monoclinic Zr4Fe2Pd2Bi3Sb (space group No. 5) / r²SCAN-L / hole mass (harmonic mean over directions): 1.292 m_e
VNb2Pt (space group P42/mmc) / vdW-DF / calculated band gap: 0.0 eV
wurtzite BeS / DFT (r2SCAN) / lattice constant a: 3.434 Å / lattice constant c: 5.661 Å / density: 2.359 g/cm³ / mean distance to the nearest neighbour: 2.107 Å / shortest distance from Be to another atom: 2.107 Å [observed: BeS (F-43m): density = 2.4 g/cm³ (298 K)]
tetragonal K2AgOI (space group No. 123), fixed K2NaOI cell / hybrid DFT (HSE06) / calculated band gap: 1.9 eV
monoclinic MgZnSeTe (space group No. 9) / PBEsol+D3(BJ) / calculated band gap: 1.8 eV
stannite Cu2ZnSiSe4 / hybrid DFT (HSE06) / calculated band gap: 1.6 eV [observed: Cu2ZnSiSe4 (wurtz-stannite, Pmn21): band gap = 2.2 eV (indirect, E parallel to c, extrapolated to 0 K)]
cubic HfPtRhIn (space group No. 216) / DFT (PBEsol) (remark: doubtful: the cell is unstable against strain in DFT) / elastic constant C11: 177.2 GPa / elastic constant C12: 197.2 GPa / elastic constant C44: 79.33 GPa
monoclinic ScIn2AlN4 (space group No. 12) / mBJ / mean electron mass: 0.24 electron masses